Simulation summary

decomposition of surface-bound N2O to surface-bound NO and N on Rh(111) with 3.0 coadsorbed PF3 per nm², 1.01 nm² cell
functional: rev-vdW-DF2
remark: this method missed its lab check on clean surfaces' barriers; the saddle is mainly another motion than the bond's breaking
barrier height from the adsorbed reactant to the transition state: 0.17 eV
Ea of the reverse step, with the products adsorbed apart as the reference: 2.07 eV
ETS relative to the gas-phase reactant: -0.36 eV
ΔΔE_TS (covered − clean, each vs. gas phase): 0.04 eV

the reaction SiH3N(CH3)2* → SiH2N(CH3)2* + H* on Ni/Si-terminated NiSi(111) precovered with 6.9 Cl per nm², 1.16 nm² cell
functional: r²SCAN+rVV10//rev-vdW-DF2
remark: the same calculation in rev-vdW-DF2 missed its lab check on clean surfaces' barriers; the surface itself rearranges; the layer rearranges into a higher form than its reference, and a lower one may exist
barrier height from the adsorbed reactant to the transition state: 0.70 eV
ETS relative to the gas-phase reactant: -0.12 eV

cyclo[CCHCHCHCHCH]* → cyclo[CCCHCHCHCH]* + H* on Ir(100)
functional: RPBE//rev-vdW-DF2
barrier height from the adsorbed reactant to the transition state: 0.25 eV

the reaction Al(N(CH3)2)(acac)* → Al(acac)* + N(CH3)2* on Al-terminated Ni2Al3(10-11), acac: acetylacetonate
functional: RPBE//rev-vdW-DF2
barrier height from the adsorbed reactant to the transition state: 0.81 eV

reaction MoHCp2Cl* → MoCp2Cl* + H* on Mo(110)
functional: rev-vdW-DF2
remark: this method missed its lab check; an adsorbate's ring lies on the surface, and has nearly left its metal
barrier height from the adsorbed reactant to the transition state: 0.22 eV

Cl transfer to the surface (SiH3Cl* → SiH3* + Cl*) on the Si-terminated NbSi2(10-12) slab with a preadsorbed F layer of 16.3 atoms nm⁻², 1.53 nm² cell
functional: RPBE//rev-vdW-DF2
remark: the surface itself rearranges; an adsorbed state may be short-lived; it may split as it lands; the layer has a lower arrangement that the search missed; the barrier may be too high, as the path starts above the reactants' lowest state; the saddle has no imaginary mode on a rigid slab; the layer rearranges into a higher form than its reference, and a lower one may exist; may include a further rebuilding of the surface; the reactant is unbound in this method, so this means little
barrier height from the adsorbed reactant to the transition state: 4.54 eV

dissociation of adsorbed Al(CH3)3Cl into Al(CH3)3* and Cl* on Al-terminated θ-CuAl2(001)
functional: rev-vdW-DF2
remark: this method missed its lab check
barrier height from the adsorbed reactant to the transition state: 0.38 eV

surface reaction Si2Cl6(ads) → 2 SiCl3(ads) on Si-terminated TaSi2(10-12) with 2.6 N(CH3)2 per nm² coadsorbed, 1.53 nm² cell
functional: RPBE//rev-vdW-DF2
remark: a lower path, on which other bonds change too, may exist; only an estimate, as no saddle converged; the reactant is unbound in this method, so this means little
barrier height from the adsorbed reactant to the transition state: 1.95 eV